DFT-PBE run on Y₃PbC in Pm-3m finished: volume = 23.8 Å^3/atom